DFT results

PdSn, film with its surfaces parallel to the (110) planes, about 10 Å thick, with Pb for the outermost Sn by rev-vdW-DF2 -> density of states N(E) averaged over approximately E$_F$ ± 0.2 eV 0.359 states/eV per atom
orthorhombic YCo$_2$AlC (Cmcm) by HSE (remark: doubtful: it includes the strain energy of another functional's geometry) -> formation energy -0.2 eV per atom
trigonal Cs$_2$MgFeH$_6$ (P$\bar{3}$m1) by GGA-PBEsol -> bulk elastic modulus 21 GPa
tetragonal CaLa$_2$O$_2$ (I4/mmm) by r²SCAN -> formation energy -2.4 eV per atom
Hf2V3Mo2 (C2/m) by HSE (remark: doubtful: this method may have relaxed the cell to another structure than the given one) -> volume per atom 16 Å³/atom
trigonal VTa$_4$NbC$_6$ (P3m1) by r²SCAN-L -> density of states N(E) averaged over approximately E$_F$ ± 0.4 eV 0.369 states/eV per atom
tetragonal Ba$_2$CuGe$_2$O$_7$(100) surface (P$\bar{4}$2$_1$m), 8.5 Å film by HSE -> largest atomic spin magnetic moment 0.676 Bohr magnetons
trigonal Li$_2$PdBr$_6$ (P$\bar{3}$1m), neutral Li-on-Br antisite defect, 27-atom cell, from the pure elements by HSE06+D3(BJ) (remark: doubtful: it includes the strain energy of another functional's geometry) -> E$_f$ -1.6 eV
Hf3Zr3NiBi2 (P31m) by v2-sregTM -> density of states N(E) averaged over approximately E$_F$ ± 0.4 eV 0.730 states/eV per atom
orthorhombic Fe$_6$AlSi$_5$ (Immm) by GGA-PBEsol -> volume per atom 10 Å³/atom
trigonal ordered In$_{0.5}$Ga$_{1.5}$NAs (P3m1), neutral missing In atom, 32-atom cell by r²SCAN (remark: doubtful: the moment doesn't fit the electron count, so bands are partly filled on this k-mesh) -> net magnetic moment of the simulation cell (spin only) 0.668 Bohr magnetons, largest atomic spin magnetic moment 0.114 Bohr magnetons
Ti2N (P-31m), (10-11) surface, 12.9 Å film by r²SCAN+D3(BJ) -> density of states N(E) averaged over approximately E$_F$ ± 0.2 eV 0.802 states/eV per atom
BiAs3 (R-3m), neutral As vacancy, 32-atom cell by HSE -> density of states N(E) averaged over approximately E$_F$ ± 0.4 eV 0.184 states/eV per atom
trigonal ZrNi$_6$Ge$_6$ (P$\bar{3}$1m), neutral missing Ge atom (site 2 of 3), 39-atom cell by LDA -> density of states N(E) averaged over approximately E$_F$ ± 0.4 eV 0.690 states/eV per atom
monoclinic Hf$_5$C$_4$N(100) surface (C2/m), 14.1 Å film by HSE -> E$_{vac}$ − E$_F$ 4.1 eV
orthorhombic Y$_2$PtSi(010) surface (Amm2), 9.9 Å film by r²SCAN+SOC -> surface energy σ 1.5 J/m2